Computed values

H-transfer step from adsorbed CH2C(O)CHCO to the Ru(10-11) surface, CH2C(O)CHCO* → CHC(O)CHCO* + H* by rev-vdW-DF2 => breaking C-H bond distance at the TS 1.62 Å, magnitude of the imaginary frequency at the transition state in the rigid-slab approximation 911 1/cm, net charge on the adsorbate at the saddle point (Bader partitioning) -1.45 e, zero-point vibrational energy correction to the forward reaction barrier -0.19 eV